First-principles data

When zinc-blende gallium(III) phosphide is calculated with GFN1-xTB (tight binding), the bulk modulus is 69 GPa. In the lab, GaP (F-43m) shows a bulk modulus of 89 GPa (cubic).
We ran HSE06@PBE on a 2D sheet of ε-gallium(II) telluride (1 layer) and found that its electron affinity is 3.54 eV.
When the (001) surface of NiAsSe (P213) (8.8 Å film) is calculated with r²SCAN, the WF is 4.94 eV.
When the (110) surface of HfTiC2 (P4/mmm) (4.5 Å film) is calculated with PW91, the DOS within ~0.2 eV of EF is 0.124 states/eV per atom.
We ran r2SCAN+rVV10 on Mn substituting for Sc in BiScO3 (R3c) (1 in 6) and found that its total spin magnetic moment of the cell is 4 μ_B and its maximum local spin moment is 3.280 μ_B.
We ran PET-OMAD-S+D3(BJ) (machine-learned potential) on the (010) surface of In2GaAlSb4 (Cm) (4.5 Å film) and found that its surface energy is 0.65 J/m^2.
We ran GGA-PBE on copper diphosphide(110) surface (P2_1/c, No. 14) (3.5 Å film) (remark: doubtful: it includes the strain energy of another functional's geometry) and found that its surface energy is 0.76 J/m^2.
When a 2D sheet of CdI2-type hafnium diselenide (2 layers) is calculated with r2SCAN+D3(BJ), the cleavage energy is 0.35 J/m^2.
When a 2D sheet of WNbO4 (Cm, No. 8) (1 layer) is calculated with PBE+D3(BJ), the mean NN distance is 2.036 angstrom, the vertical height h between the lowest and highest atoms is 2.400 angstrom, the length of lattice vector a is 2.892 angstrom and the unit-cell parameter b is 5.030 angstrom.
When ordered Hf0.5Ti0.5O2 (I-4m2, No. 119) is calculated with SevenNet-0 (machine-learned potential), the volume is 13.0 A^3/atom.
We ran MACE-MPA-0 (machine-learned potential) on La3Rh3Sn2Sb (Amm2) and found that its volume is 23.3 A^3/atom.
When the neutral Al vacancy (site 2 of 3) in ordered Ga0.5Al0.5As (P3m1, No. 156) (48-atom cell) is calculated with r²SCAN (remark: doubtful: the moment doesn't fit the electron count, so bands are partly filled on this k-mesh), the computed largest energy gap near the Fermi level is 0.902 eV and the computed highest occupied to lowest unoccupied eigenvalue gap is 0.000 eV.
We ran LDA on a neutral S vacancy (site 2 of 3) in a sheet of Sn3SiS8 (24-atom cell) (remark: doubtful) and found that its electron affinity is 5.53 eV.
When Zr4HfC2N3 (Cm, No. 8) is calculated with GGA-PBE, the length of lattice vector a is 5.683 angstrom, the unit-cell parameter b is 3.278 angstrom and the cell length c is 13.49 angstrom.
When ordered MgH2Mo0.5W0.5O5 (P1, No. 1) is calculated with GGA-PBEsol (remark: doubtful: it includes the strain energy of another functional's geometry), the energy of mixing ΔE_mix (reference states: MgH2MoO5 and MgH2WO5, both in space group P-1) is 0.059 meV atom⁻¹.
When titanium orthosilicate(010) surface (Cmmm, No. 65) (15.7 Å film) is calculated with PBEsol+U, the valence band maximum below the vacuum level is 7.41 eV.